Computed values

With RPBE//r2SCAN+rVV10, we obtain for the etch step (*Si)2(*SiH)GeH + F2(g) → (*Si)2GeHF + *SiHF (F2 breaking the Ge-Si dimer bond) on Si0.5Ge0.5(100)-(2×1), with one H on each dimer atom (at a site where one Ge atom starts bonded to H at 1.54, Si at 2.40, Si at 2.41, Si at 2.44 Å, 1.22 nm² cell) (remark: not checked against measurements; one random arrangement of the alloy) a reaction energy relative to the separated reactants of -6.18 eV and an energy of reaction at the most stable site found, referenced to the separated reactants of -6.31 eV.

With rev-vdW-DF2//r2SCAN+rVV10, we obtain for the reaction Hf(NMe2)4 → HfC8H24N4(H)* (in which the surface's O-H bond parts, with what it took from the surface in brackets; Hf(NMe2)4 = tetrakis(dimethylamido)hafnium) at a full inhibitor layer of ethanol (bound by EtOH + OH* → C2H5O* + H2O; 5.9 per nm²) on OH-terminated amorphous HfO2 (6.7 OH nm⁻²) (1.19 nm² cell) (remark: not checked against measurements; a product has no bond to the surface, and might desorb; one patch of a glass that a learned potential made) a ΔE_r for forming the adsorbed products from the non-interacting reactants of 1.14 eV.

Calculations on the surface reaction SiClOC(CH3)(CHC(CH3)(O))(ads) → acac(ads) + SiCl(ads) on CoSi2(111) with Si termination (acac: acetylacetonate) with r2SCAN+rVV10//rev-vdW-DF2 (remark: not checked against measurements) yield a reaction energy with each species adsorbed separately of 0.39 eV.

Calculations on the surface reaction C2H2_ads → CHC_ads + H_ads on Al3Sc(111), Al/Sc termination with optB88-vdW//rev-vdW-DF2 (remark: not checked against measurements) yield a reaction energy with each species adsorbed separately of 0.35 eV.

With rev-vdW-DF2//r2SCAN+rVV10, we obtain for the reaction NH2* + aniline → NHPh* + NH3 (surface group's replacement) on amorphous Si3N4 with 4.3 NH2 and 4.3 NH per nm² (1.16 nm² cell) (remark: not checked against measurements; its edge-sharing tetrahedra may be unusually reactive; one patch of a glass that a learned potential made) an energy of the separated products relative to the separated reactants of -0.26 eV, an E(adsorbed products before desorption) − E(separated reactants) of -0.76 eV and a desorption energy E_des of the gaseous product of 0.50 eV.

Calculations on the reaction [C4H9S]* + AlEt3 → Et* + [C4H9S]AlEt2 (AlEt3 = triethylaluminium) at a full inhibitor layer of butanethiol (bound by BuSH → C4H9S* + ½ H2; 5.9 per nm²), less one molecule per cell, on clean molybdenum (110) surface (1.54 nm² cell) with rev-vdW-DF2//r2SCAN+rVV10 (remark: not checked against measurements) yield a ΔE_r for forming the adsorbed products from the non-interacting reactants of 0.87 eV.

Calculations on the reaction CH3O* → HCHO* + H* on Si-terminated ZrSi2(021) (axes c < a < b) with RPBE//rev-vdW-DF2 (remark: not checked against measurements) yield a reaction energy with each species adsorbed separately of 0.45 eV.

Calculations on the reaction SiHSiH3(g) + H* → SiH2(SiH3)* (insertion in a surface bond) at a surface Si atom on hydrogen-passivated silicon (110) surface (1.25 nm² cell) with r2SCAN+rVV10 (remark: not checked against measurements; a structure isn't fully relaxed) yield a reaction energy from separated reactants to product of -2.90 eV.